DFT results

compound  system  theory  remark  lattice parameter a [Å]  lattice constant c [Å]
wurtzite AlN with 16.7% Zn and 16.7% Hf on the cation sublattice  (0001) film, +1% biaxial strain, one Al32Zn8Hf8N48 SQS  r2SCAN  not checked against measurements  3.251  5.019